DFT results

According to r²SCAN, orthorhombic Dy6Ni16Si7 [Pmm2] has a shear modulus of 51 GPa and a Young's modulus of 136 GPa. According to r²SCAN, NbCuSi [P4/nmm] has a shear modulus of 108 GPa and a Young's modulus of 273 GPa. According to r²SCAN, tetragonal AlSiAsO6 [P4_2nm] has a shear modulus of 182 GPa and a Young's modulus of 444 GPa. According to r²SCAN, BiZr8Te15 [Cm] has a shear modulus of 15 GPa and a Young's modulus of 35 GPa. At the r²SCAN level, trigonal Li11Ga4C24 [P-3m1] shows a shear modulus of 70 GPa and a Young's modulus of 171 GPa. According to r²SCAN, monoclinic CsTlTe [P2_1/m] has a shear modulus of 4 GPa and a Young's modulus of 11 GPa. At the r²SCAN level, tetragonal W3Sb [P4/nmm] shows a shear modulus of 59 GPa and a Young's modulus of 150 GPa. According to r²SCAN, triclinic Tl8Al4Si2Te3Se11 [P1] has a shear modulus of 6 GPa and a Young's modulus of 15 GPa.